Calculated properties

At the PET-OMAD-S (machine-learned potential) level, the (110) surface of La3Cu2Zn in P4/mmm (7.7 Å film) shows an E_surf of 0.75 J m-2.